Calculated properties

Compound & Symmetry & Case & Theory & Remark & Result \\
\hline
F3 K1 Li2 & No. 139 & - & r2SCAN & doubtful & reciprocal of the direction-averaged inverse hole effective mass 2.124 m₀ \\
Nb1 P1 Sn1 W1 & No. 44 & - & PBEsol & - & B0 174 GPa \\
ordered In0.5Ga0.5P0.25As0.75 & No. 160 & at 4 GPa & HSE06 & - & calculated bandgap energy 0.9 eV \\
tetragonal yttrium oxyfluoride & - & +3% shear strain between [110] and [001] & PBEsol & without LO-TO splitting & highest phonon wavenumber at q = 0 (without LO–TO splitting) 541 cm⁻¹ \\
S1 Te1 W1 & No. 6 & - & rVV10 & - & calculated bandgap energy 0.9 eV \\
Ge1 Si3 Ta1 Ti1 & No. 5 & - & r2SCAN+D3(BJ) & - & average volume per atom 14 Å^3/atom \\
ordered Sc0.25Ga0.25Al0.5N & No. 156 & -0.5% uniaxial strain along [0001] & r2SCAN+D3(BJ)-ATM & - & calculated bandgap energy 3.4 eV \\
Mg3 Sc1 Y2 & No. 123 & - & MACE-MPA-0 (machine-learned potential) & - & B0 43 GPa \\
In2GaB6 & R-3m & - & HSE06 & - & density of states within about 0.2 eV of the Fermi energy 0.166 states/eV per atom \\
TeSe3O & P1 & +2% biaxial strain in the (010) plane, other dimensions held & PBEsol & without LO-TO splitting & highest phonon wavenumber at q = 0 (without LO–TO splitting) 563 cm⁻¹ \\
Hf4 Rh1 Zn1 & No. 123 & - & TPSS & - & density of states within about 0.2 eV of the Fermi energy 0.631 states/eV per atom \\
K2CdGeO4 & I-4 & - & BLYP+U & doubtful: it relaxed to a cell whose proportions differ from the given one's by over 8% & average volume per atom 18 Å^3/atom \\
L12 Mn3Ge & No. 221 & +1% biaxial strain in the (001) plane & PBEsol+DMFT & - & largest screened d-shell local moment in the paramagnetic phase 2.946 Bohr magnetons; max. d-shell μ_inst 3.271 Bohr magnetons \\
ZrWMoN2 & Cc & - & MACE-MPA-0 (machine-learned potential) & - & isotropic shear modulus μ (Hill approximation) 79.57 GPa; E_VRH 214.5 GPa; Poisson's ratio (Voigt–Reuss–Hill average) 0.348; longitudinal wave speed cL in a polycrystal 5.616 km/s; shear sound speed (polycrystalline) 2.714 km/s; elastic Debye temperature θD 393.8 K \\
Al1 B2 O6 Sr1 & No. 148 & - & PBEsol & - & second-order elastic constant C33 97.56 GPa; second-order elastic constant C44 25.03 GPa; Poisson's ratio (Voigt–Reuss–Hill average) 0.335; longitudinal wave speed cL in a polycrystal 6.629 km/s; shear sound speed (polycrystalline) 3.302 km/s; elastic Debye temperature θD 499.3 K \\
HfTiSe2Te2 & P2/m & +2% uniaxial strain along [010], other dimensions held & rVV10 & - & average nearest-neighbor distance ⟨dNN⟩ 2.706 Å; min. Hf–1NN distance 2.706 Å; longest Hf bond length in the first coordination shell 2.889 Å \\
Se4 Te2 Zr3 & No. 164 & - & rVV10 & - & formation enthalpy -1.2 eV per atom \\
TaNbMoMn & Imm2 & - & HSE06 & - & density of states within about 0.4 eV of the Fermi energy 0.606 states/eV per atom \\
Nb3 Ta2 W1 & No. 65 & - & PBEsol & - & density of states within about 0.4 eV of the Fermi energy 1.177 states/eV per atom; isotropic shear modulus μ (Hill approximation) 52.35 GPa; E_VRH 145.0 GPa; highest Γ-point phonon frequency of the simulation cell 225.0 cm⁻¹; E_mix (ref. Nb5W and Ta5W, both Cmmm) -1.252 meV atom⁻¹; Poisson's ratio (Voigt–Reuss–Hill average) 0.385 \\
Al3 Co2 & No. 164 & - & PBEsol & - & calculated bandgap energy 0.0 eV \\
Cr1 Mo8 W1 & No. 2 & - & r2SCAN-L & - & density of states within about 0.4 eV of the Fermi energy 0.694 states/eV per atom \\
ordered HfTa0.5Nb0.5C2 & No. 139 & - & PBEsol & - & second-order elastic constant C33 639.9 GPa; second-order elastic constant C44 185.2 GPa; Poisson's ratio (Voigt–Reuss–Hill average) 0.207; longitudinal wave speed cL in a polycrystal 6.849 km/s; shear sound speed (polycrystalline) 4.162 km/s; elastic Debye temperature θD 605.9 K \\
zinc blende ZnS & No. 216 & +1% uniaxial strain along [110] & PBEsol & - & strain energy Es 0.500 meV atom⁻¹; stress along the uniaxial loading direction (positive for tension) 0.944 GPa \\
As1 Na2 P1 S4 & No. 1 & - & PET-OMat-S (machine-learned potential) & - & isotropic shear modulus μ (Hill approximation) 9.68 GPa; E_VRH 24.07 GPa; highest Γ-point phonon frequency of the simulation cell 495.1 cm⁻¹; Poisson's ratio (Voigt–Reuss–Hill average) 0.243; longitudinal wave speed cL in a polycrystal 3.479 km/s; shear sound speed (polycrystalline) 2.026 km/s \\